First-principles data

Formula & Symmetry & Theory & Mean distance from Ta to its 7 nearest neighbours [Å] \\
\hline
ScTaAlAs & Pm & GGA-PBEsol & 2.754 \\